Computed values

Bi2SbScTe6 (Cm), 2D form, 1 layer thick
functional: WC
remark: doubtful
ionization potential: 4.85 eV

AlAs3GaIn, (010) thin film, thickness ≈ 10 Å, indexed as {100} in the underlying tetragonal cell
functional: PW91
ionization potential: 5.01 eV